CaCu$_{3}$Sn$_{4}$O$_{12}$ (Im-3, no. 204) by r²SCAN → Cu magnetic moment 0.67 μB, O magnetic moment 0.08 μB